Simulation summary

* Ta3NbPt8 [Immm, No. 71]: DFT-r2SCAN (remark: doubtful: the cell and its end members may not have kept one structure) excess enthalpy over a mechanical mixture of I4/mmm TaPt2 and I4/mmm NbPt2 0.027 meV/atom